DFT results

HSEsol gives the (100) surface of CoCrAs2 (space group Pmn21) (6.9 Å film) a net spin moment of 1.0 μB/atom.

HSE06 hybrid DFT gives a (100) film of Rb2NaMnF6 (about 12 Å thick, with Br for the outermost F) a density of electronic states g(E) within roughly 0.2 eV on either side of the Fermi level of 0.040 states/eV per atom, a spin polarisation near the Fermi level of 10.11 % and a maximum local spin moment of 4.017 μB.